orthorhombic Be2Te7Cl6 [No. 58] was studied in r2SCAN+rVV10, where its V_zz(Be) equals -0.22 ×10²¹ V/m², its EFG asymmetry (Be) equals 0.84, its Be NQCC (absolute value) equals 0.278 MHz and its highest pure quadrupole resonance frequency of beryllium equals 0.154 MHz.

ZrTiTe [Pnma] was studied in r²SCAN, where its V_zz(Zr) equals -4.00 ×10²¹ V/m², its EFG asymmetry (Zr) equals 0.63, its Zr NQCC (absolute value) equals 17.0 MHz, its highest pure quadrupole resonance frequency of zirconium equals 4.79 MHz, its V_zz(Ti) equals 2.72 ×10²¹ V/m² and its EFG asymmetry (Ti) equals 0.91.

tetragonal BaIrZnIn2 [No. 123] was studied in r²SCAN, where its Zn NQCC (absolute value) equals 44.1 MHz, its highest pure quadrupole resonance frequency of zinc equals 13.2 MHz, its V_zz(In) equals -36.1 ×10²¹ V/m², its EFG asymmetry (In) equals 0.07, its In NQCC (absolute value) equals 675 MHz and its highest pure quadrupole resonance frequency of indium equals 112 MHz.

Tl8USe6 [R-3] was studied in r2SCAN+rVV10, where its formation energy per atom equals -0.7 eV/atom.

Ti4Zn2CN [P-3m1] was studied in r²SCAN, where its mean imaginary dielectric constant ε₂ due to interband transitions at wavelengths of 800 to 2500 nm equals 28.

monoclinic K2Mg3Cl8 [No. 12] was studied in r2SCAN+rVV10, where its ΔE_hull equals 23 meV per atom, its cohesive energy equals 3.62 eV/atom and its density ρ equals 2.14 g/cm^3.

Within r2SCAN shifted to the HSE06 gap, potassium Kurrol's salt (KPO3) is found to have a refractive index n_b at 589 nm of 1.49, a n (λ = 589 nm, E at 42° to c) of 1.51 and a 589 nm refractive index along an indicatrix axis inclined at 16° to a of 1.52. When KPO3 (phase not stated) is measured, the refractive index is 1.465 (at 589 nm, in the basal plane).

Within r²SCAN, monoclinic Sc6As2PTe3 [No. 12] is found to have a density of states at the Fermi energy including spin-orbit interaction of 0.42 per eV per atom.

Within r²SCAN, hexagonal ScNi2B [No. 180] is found to have a Ni NQCC (absolute value) of 4.23 MHz, a highest pure quadrupole resonance frequency of nickel of 2.37 MHz, a V_zz(B) of 0.88 ×10²¹ V/m², an EFG asymmetry (B) of 0.31, a B NQCC (absolute value) of 0.861 MHz and a highest pure quadrupole resonance frequency of boron of 0.437 MHz.

Within r2SCAN+rVV10 shifted to the HSE06 gap, trigonal KCuGa2Cl8 [No. 147] is found to have a direct-transition absorption onset at α = 1 × 10⁴ cm⁻¹ of 4.10 eV, a computed absorption onset relative to the band gap of 0.48 eV, a direct-transition absorption onset at α = 10 × 10⁴ cm⁻¹ of 4.50 eV, a 589 nm absorption coefficient due to k-conserving transitions of 0.00 per μm and a maximum theoretical PV efficiency for a 0.5-micrometer-thick absorber (direct absorption only) of 0.1 %.

orthorhombic Sr2RhSi [No. 38] was studied in r²SCAN, where its average Bader charge of Sr equals 1.29 e, its average Bader charge of Rh equals -1.88 e and its average Bader charge of Si equals -0.70 e.

Within r²SCAN, cubic ErTl [No. 221] is found to have a real permittivity ε′ at 633 nm of -5.1 and an Im(ε) at 633 nm of 26.

monoclinic C11H11ClO3 [No. 4] was studied in HSE06, where its computed lowest direct bandgap equals 3.15 eV and its computed electronic band gap E_g with SOC included equals 3.09 eV.

orthorhombic LaAg5Te4 [No. 71] was studied in r2SCAN+rVV10, where its computed E_gap equals 0.2 eV.

Within r²SCAN, monoclinic CuCd2F8 [No. 12] is found to have a V_zz(Cu) of 6.81 ×10²¹ V/m², an EFG asymmetry (Cu) of 0.15, a Cu NQCC (absolute value) of 36.2 MHz, a highest pure quadrupole resonance frequency of copper of 18.2 MHz, a V_zz(Cd) of 4.43 ×10²¹ V/m² and an EFG asymmetry (Cd) of 0.12.

GeAsTe2 [Pmmm] was studied in r2SCAN+rVV10, where its Fermi-level DOS projected onto Ge 4s orbitals (per eV per Ge atom) equals 0.067, its Fermi-level DOS projected onto Ge 4p orbitals (per eV per Ge atom) equals 0.36, its Fermi-level DOS projected onto As 4s orbitals (per eV per As atom) equals 0.022, its Fermi-level DOS projected onto As 4p orbitals (per eV per As atom) equals 0.83, its Fermi-level DOS projected onto Te 5s orbitals (per eV per Te atom) equals 0.054 and its Fermi-level DOS projected onto Te 5p orbitals (per eV per Te atom) equals 0.23.